According to PBE+D3(BJ), a (100)-oriented surface of ordered GaP₀.₅Sb₀.₅ [Pmn2₁, No. 31] (8.3 Å thick) has an E_vac − E_VBM of 5.11 eV.